crystal & symmetry & method & specific surface energy [J/m^2] \\
\hline
MgScAlO$_4$(11$\bar{2}$3) & #160 & r²SCAN & 1.69 \\
ordered Mg$_{0.125}$Zn$_{0.875}$O(001) & #8 & r²SCAN & 1.14 \\